Simulation summary

DFT (r2SCAN) gives Co3Ni (space group Pm-3m) a bulk modulus of 214 GPa.